First-principles data

compound & symmetry & system & functional & remark & work function φ [eV] & experimental value \\
\hline
PdSbTe & P213 & (001) surface, 10.0 Å film & optB86b-vdW & - & 4.71 & - \\
PbBi & P4/mmm & (110) surface, 7.5 Å film & PBE & - & 3.91 & - \\
CrNbSe2S2 & - & sheet & PW91 & - & 5.33 & - \\
YSc (11-20) & P-6m2 & film thickness 10.3 Å & PBEsol & - & 3.05 & - \\
Ta2V (110) & I4/mmm & film thickness 9.0 Å & PBEsol & - & 4.82 & - \\
LiFeP & P4/nmm & (100) surface, 7.3 Å film & r2SCAN+rVV10 & doubtful & 4.37 & - \\
MoPt2-type VPt2 (001) & - & film thickness 4.2 Å & PBE & - & 5.44 & - \\
CoCuSn2 (10-10) & P-3m1 & film thickness 3.4 Å & r2SCAN & - & 4.57 & - \\
VWMoSi6 (100) & Fmm2 & film thickness 9.1 Å & r2SCAN+SOC & - & 4.20 & - \\
TiVTe4 & P2/m & two-dimensional crystal, thickness 1 layer & PBE+D3(BJ) & - & 4.71 & - \\
hcp technetium (10-10) & P63/mmc & film thickness 7.1 Å & rev-vdW-DF2 & - & 4.78 & Tc (P63/mmc): work function = 4.88 eV (polycrystal) \\
SrRuO3 & Pnma & (001) surface, 8.4 Å film & PBE & - & 4.45 & SrRuO3 (perovskite, Pnma): work function = 5.2 eV \\
Ti3MoN2 (100) & Imm2 & film thickness 6.2 Å & PBE & - & 3.67 & - \\
LiAl & - & (110) film, about 11 Å thick, with Ag for the outermost Li & PBE & - & 4.48 & - \\
PtNiCuAl2 (11-20) & P3m1 & film thickness 8.1 Å & PBE & - & 4.47 & - \\
Li2AgAl (110) & F-43m & film thickness 11.0 Å & PBEsol & - & 3.87 & - \\
LaMnSi2 (001) & Cmcm & film thickness 8.1 Å & PBE & - & 3.59 & - \\
Cd2SbPS6 & - & neutral antimony-on-cadmium antisite defect (Sb(Cd)) in a sheet, 30-atom simulation cell & r2SCAN+D3(BJ) & doubtful & 4.65 & - \\
GdPt3 & - & film, in (111) orientation,, film thickness ~9 Å & r2SCAN & - & 4.19 & - \\
cobalt monoaluminide (CoAl) & - & film, in (110) orientation,, film thickness ~8 Å & PBE & - & 4.80 & - \\
AuCd (11-20) & P-6m2 & film thickness 10.6 Å & PBEsol & - & 4.41 & - \\
NbRu2Al (110) & Fm-3m & film thickness 4.3 Å & r2SCAN+rVV10 & - & 4.61 & - \\
hcp elemental lithium (0001) & - & film thickness 20.0 Å & PBEsol & - & 3.28 & Li (phase not stated): work function = 2.9 eV (polycrystal, not well substantiated, field emission) \\
C54 titanium disilicide (001) & - & film thickness 8.5 Å & PBE & - & 3.77 & TiSi2 (Fddd): work function = 4 eV \\